With PET-MAD-S 1.6 (machine-learned potential), we obtain for InGaPSb (Pmm2) (biaxially strained by +0.8% in the (010) plane) a total energy per atom referenced to zero strain of 1.184 meV atom⁻¹ and an average in-plane stress (σxx + σyy)/2 (tensile > 0) of 0.865 GPa.
Calculations on a sheet of HfSe2 (+1% biaxial strain in its plane) with GGA-PBEsol yield a total energy per atom referenced to zero strain of 2.558 meV atom⁻¹ and an avg. in-plane σ2D (tension > 0) of 1.065 N/m.
Calculations on Mo4STe7 (Pm) (+2.4% shear strain between [100] and [001]) with rev-vdW-DF2 yield a total energy per atom referenced to zero strain of 0.818 meV atom⁻¹ and a shear component of the stress tensor of 0.449 GPa.
Calculations on ordered Sn0.25Si0.75 (P3m1) (uniaxial strain ∥ [11-20]: +1.6%) with WC (remark: doubtful: it includes the strain energy of another functional's geometry) yield a total energy per atom referenced to zero strain of 0.550 meV atom⁻¹.
With GGA-PBEsol, we obtain for MgCd3Zn4O8 (Pm) (+2.25% uniaxial strain along [001], other dimensions held) a total energy per atom referenced to zero strain of 3.727 meV atom⁻¹ and a σ_uniaxial (tensile > 0) of 4.255 GPa.
With LDA, we obtain for Sc4InN5 (R-3m) (-1% biaxial strain in the (0001) plane) a total energy per atom referenced to zero strain of 3.738 meV atom⁻¹ and an average in-plane stress (σxx + σyy)/2 (tensile > 0) of -5.160 GPa.
With GGA-PBE, we obtain for SrCu2O2 (I41/amd) (biaxially strained by -2% in the (110) plane) a total energy per atom referenced to zero strain of 5.294 meV atom⁻¹ and an average in-plane stress (σxx + σyy)/2 (tensile > 0) of -2.729 GPa.
Calculations on TiMn2 Laves phase (biaxially strained by +2.4% in the (0001) plane) with MACE-MPA-0 (machine-learned potential) yield a total energy per atom referenced to zero strain of 11.98 meV atom⁻¹ and an average in-plane stress (σxx + σyy)/2 (tensile > 0) of 6.094 GPa.
With LDA, we obtain for LuF3 (P-3m1) (sheared by +4.5% between the [1-100] and [11-20] axes) a total energy per atom referenced to zero strain of 5.795 meV atom⁻¹ and a shear component of the stress tensor of 3.090 GPa.
Calculations on AlGaV2Se8 (C2) (-1.5% biaxial strain in the (001) plane) with PBE0+D3(BJ)-ATM (remark: doubtful: it includes the strain energy of another functional's geometry) yield a total energy per atom referenced to zero strain of 2.819 meV atom⁻¹.
Calculations on CaLu2ZrCu4 (R-3m) (uniaxial strain ∥ [0001]: +1.5%) with MACE-MPA-0 (machine-learned potential) yield a total energy per atom referenced to zero strain of 0.971 meV atom⁻¹ and a σ_uniaxial (tensile > 0) of 1.043 GPa.
With PBE+D3(BJ), we obtain for HfSSe (P21/m) (uniaxial strain ∥ [001]: -0.8%) a total energy per atom referenced to zero strain of 0.608 meV atom⁻¹ and a σ_uniaxial (tensile > 0) of -0.996 GPa.
With GGA-PBEsol, we obtain for VTiCN (P4/mmm) (uniaxial strain ∥ [001]: +2%) (remark: doubtful) a total energy per atom referenced to zero strain of 6.126 meV atom⁻¹.
With SevenNet-0 (machine-learned potential), we obtain for CoPtNi2Si4 (P21/m) (biaxially strained by -1.6% in the (001) plane) a total energy per atom referenced to zero strain of 3.848 meV atom⁻¹ and an average in-plane stress (σxx + σyy)/2 (tensile > 0) of -2.994 GPa.
Calculations on GaAl2N3 (P3m1) (biaxially strained by -0.75% in the (10-10) plane) with PET-OMat-S (machine-learned potential) yield a total energy per atom referenced to zero strain of 1.619 meV atom⁻¹ and an average in-plane stress (σxx + σyy)/2 (tensile > 0) of -3.103 GPa.
Calculations on an atomically thin sheet of Sb2SeTe2 (+1.5% uniaxial strain along the shortest lattice vector) with GGA-PBEsol yield a total energy per atom referenced to zero strain of 1.163 meV atom⁻¹ and a uniaxial stress (tension positive) of 0.854 N/m.